{"formula": "single Cu adatom at a close-packed step on Cu(100) with Zn in every other edge site", "xc": "PBEsol", "remark": "the added element's arrangement is assumed", "energy at the step's foot relative to the terrace [eV]": -0.410}
{"formula": "Fe on Ga's site with added H near the interface of amorphous Al2O3 on amorphous InGaZnO4", "case": "2.3 Å into the amorphous InGaZnO4 from interface 1", "xc": "HSE06", "remark": "one site in one model; not checked against measurements", "passivation reaction energy (negative if exothermic) exchanging atoms with H2 molecules (Fermi level at mid-gap of amorphous InGaZnO4) [eV]": -2.47}
{"formula": "one F atom replacing one O atom in amorphous In-Ga oxide (In:Ga atomic ratio 3:1)", "case": "O site, originally CN = 3 with r(O–Ga) = 1.84, 1.88 Å and r(O–In) = 2.18 Å, EC − EF = 0, w.r.t. ½F2 and ½O2", "xc": "r2SCAN", "remark": "a learned potential made the glass; not checked against measurements; one site in one model; in a larger cell the conduction band may take its electrons", "formation energy (charge -1) [eV]": 1.21}
{"formula": "bare cubic TaN(100), distorted", "case": "surface Ta atom (bonded to 5 N, and to F of the adsorbate; 0.7 Å below the adsorbate-free surface's top heavy atom; one of 4 alike) beside reacted octafluorocyclobutane (split into C4F6 (on Ta) and 2 × F (on Ta)), coverage 0.65 per nm²", "xc": "r²SCAN ΔSCF on r²SCAN+rVV10 geometries", "remark": "its lab check passed, but had no case like this; the thin slab distorts; the surface is metastable, as it has a lower form; the slab is probably too thin, so it may be 0.4 eV off; its calibration, in a metal, may not carry over; other products may be lower", "core-level Ta 4f7/2 binding energy (from the Fermi level, calibrated to one measured line) [eV]": 24.10}